DFT (r2SCAN) predicts that the (010) surface of Sc8Sb4Se3 (C2/m) has a surface energy γ of 0.50 J/m².

r²SCAN+U+rVV10 predicts that the (100) facet of magnesiochromite (MgCr2O4) (remark: may be polar) has a surface energy γ of 2.26 J/m².

DFT (r2SCAN) predicts that Mg3NiGa3(001) (C2/m, monoclinic) (non-spin-polarized) has a surface energy γ of 0.89 J/m².

r²SCAN+rVV10 gives Ti2TcIr(111) (Fm-3m, cubic) a surface energy γ of 3.52 J/m².